{"compound": "β-silicon carbide", "system": "Na at the Si position", "method": "DD-RSH-CAM", "E(0/-) - E_VBM [eV]": 1.84, "E_CBM - E(0/-) [eV]": 0.60, "E(-/2-) - E_VBM [eV]": 2.12, "E_CBM - E(-/2-) [eV]": 0.32}
{"compound": "WO3", "space_group": "P21/c", "system": "interstitial F", "method": "r2SCAN with HSE06 band edges", "remark": "a lower state may be missing; the guest may have taken a host atom's site; a charge may not be stable; the host's gap is unsure; the carriers probably lie mostly on the host's atoms", "E(3+/2+) - E_VBM [eV]": 1.54, "E_CBM - E(3+/2+) [eV]": 1.56}
{"compound": "3R-molybdenum disulphide", "space_group": "R3m, rhombohedral", "system": "Ru at the Mo position", "method": "DFT-HSE06", "remark": "less sure for a partly filled d or f shell; a lower state may be missing", "E(0/-) - E_VBM [eV]": 1.08, "E_CBM - E(0/-) [eV]": 0.26}
{"compound": "ferroelectric orthorhombic hafnia", "system": "Ti at the Hf position, net spin 2 μB at charge +2 and 1 μB at charge +1", "method": "HISS", "remark": "the same atoms are lower as another defect; the host itself traps this carrier about as well; this method missed its lab check", "E(2+/+) - E_VBM [eV]": 0.93, "E_CBM - E(2+/+) [eV]": 6.04}
{"compound": "bixbyite In2O3", "space_group": "Ia-3", "system": "Bi on In's site, on the In site with 6 O neighbours at a mean 2.19 Å, net spin 0 μB at charge +2 and 1 μB at charge +1, in a metastable form at charge +2", "method": "DFT-HSE06", "E(2+/+) - E_VBM [eV]": 1.70, "E_CBM - E(2+/+) [eV]": 0.91}
{"compound": "C_i (intralayer) in free-standing monolayer 2H-MoTe2", "method": "dielectric-dependent range-separated hybrid r2SCAN", "remark": "the defect holds the carrier little better than the perfect sheet does; such values missed their lab check", "E(0/-) - E_VBM [eV]": 2.01, "E_CBM - E(0/-) [eV]": -0.10, "charge-state transition energy E(0/-1) on the absolute vacuum scale [eV]": -3.39, "E(-/2-) - E_VBM [eV]": 2.00, "E_CBM - E(-/2-) [eV]": -0.10, "charge-state transition energy E(-1/-2) on the absolute vacuum scale [eV]": -3.40}
{"compound": "2H-tungsten disulphide", "system": "Sb at the W position", "method": "DFT-HSE06", "remark": "a charge may not be stable; this method missed its lab check", "E(-/2-) - E_VBM [eV]": 1.53, "E_CBM - E(-/2-) [eV]": 0.06}
{"compound": "zinc-blende indium(III) phosphide", "space_group": "F-43m, cubic", "system": "C in an interstitial position", "method": "DD-RSH-CAM", "remark": "a lower state may be missing; this method missed its lab check", "E(2+/+) - E_VBM [eV]": 0.36, "E_CBM - E(2+/+) [eV]": 1.09, "E(+/0) - E_VBM [eV]": 0.91, "E_CBM - E(+/0) [eV]": 0.54}
{"compound": "free-standing 2H-WSe2 monolayer containing Sn_W beside V_Se", "method": "dielectric-dependent range-separated hybrid r2SCAN", "remark": "such values missed their lab check", "E(-/2-) - E_VBM [eV]": 2.22, "E_CBM - E(-/2-) [eV]": 0.36, "charge-state transition energy E(-1/-2) on the absolute vacuum scale [eV]": -3.55}
{"compound": "wurtzite gallium(III) nitride", "system": "Ru at the Ga position, net spin 1 μB at charge +2 and 0 μB at charge +1", "method": "DD-r2SCAN", "E(2+/+) - E_VBM [eV]": 0.71, "E_CBM - E(2+/+) [eV]": 2.98}
{"compound": "cubic yttria", "system": "Cl at the O position", "method": "DD-RSH-CAM", "remark": "a lower state may be missing; the carriers may be the host's own; a charge may not be stable; the host's gap may be too wide; this method missed its lab check", "E(0/-) - E_VBM [eV]": 6.59, "E_CBM - E(0/-) [eV]": 0.49}
{"compound": "cubic STO", "system": "Li at the Sr position", "method": "r2SCAN with HSE06 band edges", "remark": "the host's gap is unsure; the carriers probably lie mostly on the host's atoms; this method missed its lab check", "E(+/-) - E_VBM [eV]": 0.56, "E_CBM - E(+/-) [eV]": 2.77}